Q: What does hybrid DFT (HSE06) give for gallium antimonide (110) grown on silver indium selenide (110) (remark: not checked against measurements)?
A: The valence band offset E_v(GaSb) − E_v(AgInSe2) is 1.15 eV and the conduction band offset E_c(GaSb) − E_c(AgInSe2) is 0.91 eV.